Computed values

PBEsol+D3(BJ) run on MgSb2F8 (C2/m), atomically thin sheet, 2 layers finished: electron affinity = 1.69 eV
r2SCAN run on SrH4N2 (I41/amd), (110) surface, 7.7 Å film finished: electron affinity = 1.51 eV
PBEsol run on PtSe2Br2, point defect Va_Se[0] in a sheet, 20-atom cell (remark: doubtful) finished: electron affinity = 5.72 eV
PBEsol run on Cd2ZnS3(10-10) surface (P63mc), 3.5 Å film finished: electron affinity = 3.64 eV
HSE06 run on Rb2SnZn2Te4(010) surface (C2/m), 8.9 Å film finished: electron affinity = 2.67 eV
MS0 run on FrSnTe3(001) surface (P-1), 7.1 Å film finished: electron affinity = 3.24 eV
r2SCAN+D3(BJ) run on AlPS4 (C2/m), atomically thin sheet, 1 layer finished: electron affinity = 3.93 eV
PBEsol run on TiRhAs, (110)-cut slab, about 8 Å thick (on the ordered crystal's own axes), with P for the outermost As finished: electron affinity = 3.95 eV